Computed values

At the LDA level, Ag2SiTe4Zn (space group I-4) shows a hole effective mass mh* harmonically averaged over directions of 0.157 mₑ.
According to GW (G0W0 from HSE06), Ba2LaO6Ta (space group I4/m) has a calculated band gap of 5.55 eV.
At the GGA-PBEsol level, GeSb3 (space group R-3m) (remark: without LO-TO splitting) shows a highest optical phonon frequency at Γ of 149 cm-1.
According to MGGAC, AlGaIn2Sb4 (space group I-4) has a hole effective mass mh* harmonically averaged over directions of 0.181 mₑ.
According to HSEsol+SOC, InSnSb (space group P63mc) (+2.4% uniaxial strain along [0001]) has a calculated band gap of 0.00 eV.
At the GGA-PBEsol level, CoMoN2 (space group P63mc) shows a minimum optical phonon frequency ω_min at the Γ point (imaginary modes negative) of 61.94 cm-1.
According to PET-MAD-S 1.6 (machine-learned potential), Cu4NbRh (space group F-43m) (at 6 GPa) has an atomic volume of 12.2 Å³ per atom.
At the OFR2 level, As3Ga7P3Sb (space group R3m) shows a calculated band gap of 0.00 eV.
According to HSE, LaSc (space group P-3m1) has a density of states within about 0.2 eV of the Fermi energy of 1.100 states/eV per atom and a mean Fermi velocity ⟨vF⟩ of 2.897 10⁵ m/s.
According to GGA-PBEsol, Co2ZnSn (space group Fm-3m) has a net magnetic moment μ of 0.09 Bohr magnetons per atom.
At the r²SCAN level, CaSbSc (space group P4/nmm) shows a cell parameter a of 4.455 Å, a unit-cell parameter c of 8.217 Å, a crystallographic density Dx of 4.211 g/cm3 and a mean distance to the closest neighbouring atom of 3.115 Å.
At the GGA-PBEsol level, NbRuSi (space group P-6m2) shows a density of states within about 0.2 eV of the Fermi energy of 0.519 states/eV per atom, a mean Fermi velocity ⟨vF⟩ of 5.425 10⁵ m/s, a Voigt–Reuss–Hill shear modulus of 94.50 GPa, a polycrystalline Young's modulus (Hill) of 250.6 GPa, a c11 of 417.9 GPa and a c12 of 247.0 GPa.
According to GGA-PBEsol, half-Heusler TiCoSb (space group F-43m) (-0.75% biaxial strain in the (001) plane) has a calculated smallest valence-to-conduction band gap at the same k-point of 1.797 eV.
At the GGA-PBEsol level, RbNaMg2Sb2 (space group P4mm) (remark: doubtful) shows a static εr of 15.4.
According to HSE06+D3, CS14 (space group R-3m) (at 1.5 GPa) has a calculated smallest valence-to-conduction band gap at the same k-point of 3.546 eV.
At the HSE level, MoPt2Au2 (space group P-3m1) (+2% uniaxial strain along [1-100]) shows an atomic volume of 16.1 Å³ per atom.